DFT results

A defect pair of calcium incorporated on the aluminum sublattice and nitrogen incorporated on the oxygen sublattice in α-Al2O3 (R-3c, #167) (-1 charge state, S = 1/2, symmetry close to C1) was studied in PBEsol on HSE06 geometries, where its net spin on all the Al atoms equals 0.01 electrons, its net spin on all the Ca atoms equals 0.03 electrons, its net spin on all the N atoms equals 0.79 electrons and its net spin on all the O atoms equals 0.18 electrons.
A defect pair of germanium incorporated on the aluminum sublattice and zirconium incorporated on the aluminum sublattice in AlN (-1 charge state, S = 1/2, symmetry close to Cs) was studied in HSE06, where its net spin on all the Al atoms equals 0.15 electrons, its net spin on all the Ge atoms equals 0.13 electrons, its net spin on all the N atoms equals 0.25 electrons and its net spin on all the Zr atoms equals 0.48 electrons.